DFT results

| formula | symmetry | case | theory | remark | workfunction [eV] |
|---|---|---|---|---|---|
| thorium monocarbide (ThC) | - | (001) surface slab, around 8 angstroms thick, outermost thorium swapped out for niobium | v2-sregTM | - | 4.32 |
| Sr2AgZn | P4/mmm | (110) surface, 10.9 Å film | HSE12 | - | 2.73 |
| trigonal Mo₃V₂Nb₄ | P-3m1 | (10-10) facet, 15.5 Å thin film | DFT-HSE06 | - | 3.88 |
| orthorhombic Co₇Ti₂ | Fmmm | (001) facet, 11.6 Å thin film | DFT-PBEsol | - | 4.95 |
| rhombohedral AuMgBa₂ | R3m | (11-20) facet, 19.0 Å thin film | DFT-HSE06 | - | 2.65 |
| rhombohedral SnAu₂Mg₄ | R-3m | (10-11) facet, 11.9 Å thin film | DFT-r2SCAN | - | 3.62 |
| rhombohedral ordered Sn₀.₂₅Ge₀.₇₅ | R-3 | (11-20) facet, 10.3 Å thin film | r²SCAN+SOC | - | 4.68 |
| Zn₅Co₂La | - | (010) surface slab, roughly 7 angstroms thick, using the ordered phase's crystallographic axes, outermost zinc atoms replaced by cadmium | HSEsol | - | 3.81 |
| tetragonal CuAu₃ | I4/mmm | (100) facet, 5.9 Å thin film | HSE12s | - | 4.76 |
| monoclinic CuIrBa | C2/m | (100) facet, 10.6 Å thin film | DFT-PBEsol | - | 2.55 |
| tetragonal ZnPtSr | P4/nmm | (100) facet, 4.3 Å thin film | rev-vdW-DF2 | doubtful | 2.85 |
| Al₂YbGe₂ | - | (0001) surface slab, around 14 angstroms thick, outermost aluminum swapped out for cadmium | rMS-RPBEl | doubtful | 4.11 |
| monoclinic AuV | P2₁/m | (010) facet, 4.1 Å thin film | DFT-PBEsol | - | 4.49 |
| SrIn2P2 | R-3m | (11-20) surface, 6.1 Å film | DFT-PBEsol | doubtful | 3.74 |
| tetragonal Zr₃MgN₄ | I4/mmm | (100) facet, 6.8 Å thin film | HISS | doubtful | 1.89 |
| UPTe | I4/mmm | (100) surface, 8.0 Å film | MS-B86bl | - | 4.76 |
| CoAgCu4 | P4mm | (110) surface, 5.5 Å film | WC | - | 4.34 |
| monoclinic Ti₄CO₅ | C2/m | (100) facet, 18.3 Å thin film | DFT (LDA) | - | 3.80 |
| hexagonal SnCo₃Nb₂ | P6₃/mmc | (10-10) facet, 4.3 Å thin film | DFT-r2SCAN | - | 4.12 |
| cubic InAgPdHf | F-43m | (110) facet, 9.3 Å thin film | DFT-r2SCAN | - | 4.41 |
| CuSc₂S | - | (110) surface slab, roughly 10 angstroms thick, using the ordered phase's crystallographic axes, outermost scandium atoms replaced by aluminum | DFT-HSE06 | - | 3.78 |
| hexagonal BiAu | P6₃/mmc | (10-10) facet, 15.9 Å thin film | DFT-HSE06 | - | 3.98 |
| monoclinic PdPtBa₂ | P2₁/m | (100) facet, 11.4 Å thin film | TM | - | 2.67 |
| monoclinic Pd₅Pt | C2/m | (100) facet, 4.5 Å thin film | DFT-PBEsol | - | 5.45 |
| rhombohedral Ir₆Nb₇ | R-3m | (10-11) facet, 4.5 Å thin film | DFT (LDA) | - | 4.15 |
| rhombohedral VZnLa₂O₆ | R-3 | (11-20) facet, 11.1 Å thin film | DFT-PBEsol | - | 3.77 |
| tetragonal AgPdSr₂ | P4/mmm | (110) facet, 5.3 Å thin film | MVS | - | 2.26 |
| trigonal WNbSi₂C₄ | P3m1 | (11-20) facet, 4.7 Å thin film | r²SCAN+SOC | - | 4.33 |
| cubic AlAgAuY | F-43m | (110) facet, 7.1 Å thin film | optB88-vdW | - | 3.44 |
| cubic Ni₈N | Fm-3m | (111) facet, 8.2 Å thin film | DFT-HSE06 | doubtful: the cells may be in different spin or electronic states, so their differences needn't come from the stated change | 4.37 |
| rhombohedral Ni₃PtCo | R3m | (11-20) facet, 3.9 Å thin film | DFT-HSE06 | - | 4.46 |
| tetragonal Al₂NiRu₂ | I4mm | (110) facet, 4.2 Å thin film | HSE12 | - | 4.61 |